Computed values

dielectric-dependent PBE0 predicts that the 4H-SiC–a-Tb$_{0.6}$Sc$_{0.4}$O$_{1.5}$ interface (remark: a learned potential made the glass; 4f levels left out) has a computed energy gap of the insulator of 5.679 eV.

r²SCAN+rVV10 predicts that trigonal La$_2$O$_3$(0001) on a trigonal CaMg$_2$Bi$_2$(0001) substrate has a work of separation per unit area of 1.16 J/m^2, a minimum distance across the interface d$_{min}$ of 1.99 Å and an interface dipole of -1.53 eV.

r²SCAN+rVV10 with dielectric-dependent hybrid r²SCAN band edges gives I-42d AgInS2(110) on P-4m2 AlGaAs2(100) [zincblende (110)] (remark: not checked against measurements) a VBM of the film relative to the substrate of -0.89 eV and a CBM of the film relative to the substrate of -0.99 eV.

r²SCAN+rVV10 predicts that cubic VH$_2$(110) on a tetragonal BaHfN$_2$(001) substrate (remark: this method failed a lab check: work of separation) has a work of separation per unit area of 1.28 J/m^2.